First-principles data

Task: estimate the DFT-PBE result for hexagonal Cu4In [P-6m2, no. 187].
Answer: density of states within about 0.2 eV of the Fermi level 0.277 states/eV per atom

Task: estimate the DFT (LDA) result for FeB-type titanium monosilicide [Pnma, no. 62].
Answer: density of states within about 0.2 eV of the Fermi level 0.293 states/eV per atom

Q: What does DFT-PBE give for tetragonal Sn2CTe2 [I4/mmm, no. 139]?
A: The density of states within about 0.2 eV of the Fermi level is 0.385 states/eV per atom.

Q: What does DFT (LDA) give for hexagonal ReGa2 [P6_3/mmc, no. 194]?
A: The density of states within about 0.2 eV of the Fermi level is 0.378 states/eV per atom.

Task: estimate the PW91 result for orthorhombic VGeSn [Fdd2, no. 43].
Answer: density of states within about 0.2 eV of the Fermi level 0.626 states/eV per atom, spin polarisation near the Fermi level 31.20 % and largest spin moment on one atom 0.661 μB

Q: What does DFT (LDA) give for hexagonal Fe6GaAs [P-6m2, no. 187] (FM spin arrangement)?
A: The density of states within about 0.2 eV of the Fermi level is 0.905 states/eV per atom, the spin polarisation near the Fermi level is -17.35 % and the largest spin moment on one atom is 2.108 μB.

Q: What does DFT-PBEsol give for monoclinic W3GeSi5 [Cm, no. 8] (-2% (010) biaxial strain) (remark: doubtful)?
A: The density of states within about 0.2 eV of the Fermi level is 0.088 states/eV per atom.

Task: estimate the DFT-PBEsol result for tetragonal AgCoAl [I4mm, no. 107] (+3% (001) biaxial strain).
Answer: density of states within about 0.2 eV of the Fermi level 0.495 states/eV per atom, energy relative to the unstrained cell 11.43 meV/atom and mean in-plane stress, positive in tension 4.484 GPa

Task: estimate the DFT-PBEsol result for rhombohedral RhPt [R-3m, no. 166] ([0001], [11-20] shear strain component = +1.12%).
Answer: density of states within about 0.2 eV of the Fermi level 1.684 states/eV per atom, mean Fermi velocity 4.346 10⁵ m/s, energy relative to the unstrained cell 0.667 meV/atom and shear stress 1.360 GPa

Q: What does DFT (LDA) give for trigonal Ge2SbGaTe5 [P3m1, no. 156] (+2.4% (0001) biaxial strain) (remark: doubtful)?
A: The density of states within about 0.2 eV of the Fermi level is 0.239 states/eV per atom.

Q: What does DFT (LDA) give for tetragonal Al2O2Se [I4/mmm, no. 139]?
A: The density of states within about 0.2 eV of the Fermi level is 0.135 states/eV per atom.

Task: estimate the DFT-PBEsol result for tetragonal Na3Ag2 [P4/mmm, no. 123].
Answer: density of states within about 0.2 eV of the Fermi level 0.286 states/eV per atom

Q: What does DFT-PBEsol give for trigonal Hf2Nb [P-3m1, no. 164]?
A: The density of states within about 0.2 eV of the Fermi level is 0.973 states/eV per atom.

Q: What does DFT (r2SCAN) give for tetragonal ZnCu2 [I4/mmm, no. 139] (+2% (001) biaxial strain)?
A: The density of states within about 0.2 eV of the Fermi level is 0.279 states/eV per atom, the mean Fermi velocity is 12.15 10⁵ m/s and the mean in-plane stress, positive in tension is 0.529 GPa.

Q: What does RPBE give for orthorhombic platinum silicide?
A: The density of states within about 0.2 eV of the Fermi level is 0.232 states/eV per atom.

Task: estimate the GFN1-xTB (tight binding) result for a sheet of TaMo3Se8.
Answer: density of states within about 0.2 eV of the Fermi level 0.606 states/eV per atom